Simulation summary

When Cd2HgSSe2 (space group I-4m2, no. 119) is calculated with DFT (PBEsol), the C44 is 22.47 GPa, the ν (Hill average) is 0.372, the isotropic aggregate VP is 3.478 km s⁻¹, the isotropic aggregate VS is 1.568 km s⁻¹ and the elastic-constant Debye temperature TD is 174.8 K.